DFT results

Compound, Theory, Remark, Thermodynamic threshold energy at 0 K [eV]
dipolar dissociation (DD) channel e⁻ + AlOF₂ → F⁻ + [AlOF]⁺ + e⁻ (gas phase), r2SCAN-D4//ωB97X-D3(BJ), not checked against measurements, 11.97